When the gas-phase dissociative electron attachment e⁻ + TiCl2(NH2)2 → TiCl2(NH2) + NH2⁻ is calculated with B2GP-PLYP-D3(BJ)//ωB97X-D3(BJ) (remark: not checked against measurements), the 0 K thermochemical limit for the reaction is 2.89 eV. When the dissociative attachment process e + LaCl3(OH2) → Cl + LaCl2(OH2)⁻ in the gas phase is calculated with r²SCAN-D4//ωB97X-D3(BJ) (remark: not checked against measurements), the 0 K thermochemical limit for the reaction is 4.49 eV. When the gas-phase dissociative electron attachment e⁻ + EtC≡CEt → CH3CH2CCCH2CH2⁻ + H (parent molecule: 3-hexyne) is calculated with r²SCAN-D4//ωB97X-D3(BJ) (remark: not checked against measurements), the 0 K thermochemical limit for the reaction is 4.06 eV. We ran PBE0-D3(BJ)//ωB97X-D3(BJ) on the gas-phase dissociative electron attachment e⁻ + Nb(NtBu) → Nb + NtBu⁻ (remark: not checked against measurements) and found that its 0 K thermochemical limit for the reaction is 4.89 eV. We ran r²SCAN-D4//ωB97X-D3(BJ) on the dissociative attachment process e + IrOCl2 → Cl + IrOCl⁻ in the gas phase (remark: not checked against measurements; a ground state's spin is unsure) and found that its 0 K thermochemical limit for the reaction is 0.69 eV. We ran ωB97M-V//ωB97X-D3(BJ) on the gas-phase dipolar dissociation e⁻ + CoI(CO) → CoI⁻ + CO⁺ + e⁻ (remark: not checked against measurements; a ground state's spin is unsure) and found that its 0 K thermochemical limit for the reaction is 14.31 eV. We ran r²SCAN-D4//ωB97X-D3(BJ) on dissociative electron attachment to gas-phase Ag(PF3) giving PF3⁻ and Ag (remark: not checked against measurements) and found that its 0 K thermochemical limit for the reaction is 0.42 eV. When dissociative ionization of gaseous Y(SiH3)Cl2 to YCl2⁺ + SiH3 + 2e⁻ by electron impact is calculated with B2GP-PLYP-D3(BJ)//ωB97X-D3(BJ) (remark: not checked against measurements), the 0 K thermochemical limit for the reaction is 9.01 eV. When the gas-phase ion-pair formation e⁻ + BeCl2 → BeCl⁺ + Cl⁻ + e⁻ is calculated with CCSD(T)//ωB97X-D3(BJ) (remark: not checked against measurements), the 0 K thermochemical limit for the reaction is 10.72 eV. We ran CCSD(T)//ωB97X-D3(BJ) on the gas-phase ion-pair formation e⁻ + SeH(OMe) → Se(OMe)⁺ + H⁻ + e⁻ (remark: not checked against measurements) and found that its 0 K thermochemical limit for the reaction is 10.99 eV. When the gas-phase dissociative ionization e⁻ + Si(SiMe3)Cl2 → SiCl2⁺ + SiMe3 + 2 e⁻ is calculated with ωB97M-V//ωB97X-D3(BJ) (remark: not checked against measurements), the 0 K thermochemical limit for the reaction is 11.32 eV. When the gas-phase dissociative electron attachment e⁻ + RuCpEt(CO)2 → RuEt(CO)2 + Cp⁻ is calculated with B2GP-PLYP-D3(BJ)//ωB97X-D3(BJ) (remark: not checked against measurements), the 0 K thermochemical limit for the reaction is 2.30 eV. We ran PBE0-D3(BJ)//ωB97X-D3(BJ) on the gas-phase dissociative electron attachment e⁻ + ZnEt(OiPr) → ZnEt + OiPr⁻ (remark: not checked against measurements) and found that its 0 K thermochemical limit for the reaction is 1.94 eV. When the gas-phase dissociative electron attachment e⁻ + IrMeCl3 → IrMeCl2 + Cl⁻ is calculated with r²SCAN-D4//ωB97X-D3(BJ) (remark: not checked against measurements), the 0 K thermochemical limit for the reaction is -1.01 eV. We ran ωB97M-V//ωB97X-D3(BJ) on the gas-phase dissociative ionization e⁻ + GaCpMe2 → GaCpMe + CH3⁺ + 2 e⁻ (remark: not checked against measurements) and found that its 0 K thermochemical limit for the reaction is 12.85 eV. When the gas-phase dissociative electron attachment e⁻ + AlMeI2 → AlI2 + CH3⁻ is calculated with CCSD(T)//ωB97X-D3(BJ) (remark: not checked against measurements), the 0 K thermochemical limit for the reaction is 3.36 eV. We ran CCSD(T)//ωB97X-D3(BJ) on dissociative electron ionisation of an isolated CH2F2 molecule into CHF2⁺, atomic hydrogen and 2 outgoing electrons and found that its 0 K thermochemical limit for the reaction is 12.99 eV. We ran r²SCAN-D4//ωB97X-D3(BJ) on the gas-phase dissociative ionization e⁻ + WCl4Br → WCl4⁺ + Br + 2 e⁻ (remark: not checked against measurements) and found that its 0 K thermochemical limit for the reaction is 10.27 eV. When the gas-phase dissociative ionization e⁻ + Sn(tBu)(NMe2) → Sn(tBu) + NMe2⁺ + 2 e⁻ is calculated with ωB97M-V//ωB97X-D3(BJ) (remark: not checked against measurements; a ground state's spin is unsure; the ion is taken intact, though it has a lower isomer), the 0 K thermochemical limit for the reaction is 11.44 eV. When the dissociative attachment process e + WO2F2 → O + WOF2⁻ in the gas phase is calculated with B2GP-PLYP-D3(BJ)//ωB97X-D3(BJ) (remark: not checked against measurements), the 0 K thermochemical limit for the reaction is 5.75 eV. When the dissociative attachment process e + SiHBr → Br + SiH⁻ in the gas phase is calculated with CCSD(T)//ωB97X-D3(BJ) (remark: not checked against measurements), the 0 K thermochemical limit for the reaction is 2.45 eV. When dissociative electron ionisation of an isolated SeOF3 molecule into SeOF2⁺, atomic fluorine and 2 outgoing electrons is calculated with PBE0-D3(BJ)//ωB97X-D3(BJ) (remark: not checked against measurements), the 0 K thermochemical limit for the reaction is 12.68 eV. When dissociative ionization of gaseous RuH2Cl2 into RuHCl2 + H⁺ + 2 e⁻ by electron impact is calculated with B2GP-PLYP-D3(BJ)//ωB97X-D3(BJ) (remark: not checked against measurements), the 0 K thermochemical limit for the reaction is 16.01 eV. When the gas-phase dissociative ionization e⁻ + AlMe(OAc) → AlMe + OAc⁺ (rearranged) + 2 e⁻ is calculated with ωB97M-V//ωB97X-D3(BJ) (remark: not checked against measurements), the 0 K thermochemical limit for the reaction is 11.71 eV.